Simulation summary

rev-vdW-DF2//r2SCAN+rVV10 predicts that the reaction OH* + CF3COOH → O2CCF3* + H2O on amorphous SiO2 with a methylated surface, used as a model of SiOCH, having 2.8 Si-CH3 and 1.4 OH per square nanometer (lateral cell area: 1.45 nm²) (remark: r2SCAN+rVV10 missed its lab check on barriers; one patch of a glass that a learned potential made; the slab may have a lower form) has an activation barrier (from the adsorbed state) of 1.04 eV and a transition-state energy (relative to the separated reactants) of 0.28 eV.

rev-vdW-DF2//r2SCAN+rVV10 predicts that the reaction SiH2Cl2(g) → SiH2Cl* + Cl* (dissociative adsorption) at neighbouring atoms of two dimers in one row (bare Si and bare Si) on otherwise H-terminated Si(001)-(2×1) (2.36 nm² slab cell) (remark: r2SCAN+rVV10 missed its lab check on barriers) has an activation barrier (from the adsorbed state) of 0.14 eV, a transition-state energy (relative to the separated reactants) of -0.25 eV, a reverse barrier of 2.30 eV and an overall barrier (largest rise from any state to a later one) of 0.14 eV.

ωB97M-V//r2SCAN+rVV10 predicts that the reaction Cl* + H* → HCl(g) (recombinative desorption) at the two atoms of one dimer (Si-Cl and C-H) on otherwise H-terminated Si(001)-(2×1) (2.36 nm² slab cell) (remark: r2SCAN+rVV10 missed its lab check on barriers; a lower path may exist) has an activation barrier of 3.22 eV, a reverse barrier (from the adsorbed products) of 0.20 eV and an overall barrier (largest rise from any state to a later one, desorption included) of 3.34 eV.

r2SCAN+rVV10 gives the reaction H* + H* → H2(g) (recombinative desorption) with one atom from each of two neighbouring top atoms that aren't dimerised (GeH-H and GeH-H) on H-covered Si(001)-2×1, with its top three layers of Ge (2.36 nm² slab cell) (remark: this method missed its lab check on barriers; a lower path may exist) an activation barrier of 2.17 eV and a reverse barrier (from the adsorbed products) of 2.27 eV.

rev-vdW-DF2//r2SCAN+rVV10 predicts that the reaction O-H* + O-MoF5* → (O)2MoF4* + HF (later ligand exchange; following O-H* + MoF6 → O-MoF5* + HF; the grafted Mo is bonded to one O of the surface) on hydroxylated (0001) surface of α-Al2O3 with a bridging OH density of 15.3 nm⁻² (1.37 nm² slab cell) (remark: r2SCAN+rVV10 missed its lab check on barriers; a higher saddle may lie on the way; a lower path may exist) has an activation barrier of 1.46 eV and a reverse barrier (from the adsorbed products) of 0.99 eV.

RPBE//r2SCAN+rVV10 predicts that the reaction ZnEt* → Zn* + Et* (further dissociation; following ZnEt2 → ZnEt* + Et*; the grafted Zn is bonded to three Ru of the surface) on clean ruthenium (0001) surface (1.01 nm² slab cell) (remark: not checked against measurements) has an activation barrier of 0.78 eV and a reverse barrier of 0.21 eV.

r2SCAN+rVV10 predicts that the reaction O-H* + Ru(chd)(CO)3 → O-Ru(CO)3(chd·H)* (Ru(chd)(CO)3 = tricarbonyl(1,3-cyclohexadiene)ruthenium) on amorphous MoO3 slab with a surface OH density of 4.1 per nm², modeling the native oxide on molybdenum (lateral cell area: 1.46 nm²) (remark: this method missed its lab check on barriers; an electron probably moves on adsorption; one patch of a glass that a learned potential made) has an activation barrier (from the adsorbed state) of 0.94 eV.

HSE06-D3(BJ)//r2SCAN+rVV10 with a ωB97M-V cluster correction predicts that the etch step (*Ge)3GeH + HF(g) + H2O(g) → (*Ge)2GeHF + *GeH + H2O(g) (HF breaking the Ge-Ge back bond, with H2O as the proton's relay) on H-covered Ge(111) with one adatom bound to each topmost Ge (periodic slab with a lateral area of 1.25 nm²) (remark: r2SCAN+rVV10 missed its lab check on barriers) has an activation barrier (from the adsorbed state) of 2.59 eV, a transition-state energy (relative to the separated reactants) of 1.97 eV and a reverse barrier (from the adsorbed products) of 1.65 eV.